First-principles data

bare W(110), H2 adsorbed on a full inhibitor layer of 1,3-dimethylimidazol-2-ylidene (bound by IMe → C5H7N2* + ½ H2; 3.4 per nm²), 1.48 nm² cell | r2SCAN+rVV10 | shortest adsorbate–surface H–C distance (H of the adsorbate, C of the surface): 3.03 Å | net molecular charge in the adsorbed state (Bader partitioning): -0.01 e